Computed values

N_O defect in melt-quenched amorphous InGaZnO4 (quench rate: 3 K/ps), O site with Ga–O = 1.84 Å and In–O = 2.06, 2.12 Å before defect formation by HSE06 (relaxed in HSE06) (remark: a learned potential made the glass; not checked against measurements, and a related check on crystals missed; the RPA puts such levels lower in energy; one site in one model) => transition level ε(+1/-1) measured down from the CBM 1.03 eV